Computed values

Within r²SCAN, Au impurity at the Σ5 (210)[001] symmetric tilt grain boundary in face-centered cubic Cu (Γ = 1/0.86 atoms/nm²) (remark: this method missed its lab check) is found to have a min E_seg vs. substitutional solute in bulk Cu (E_seg < 0: segregation favored) of -0.61 eV.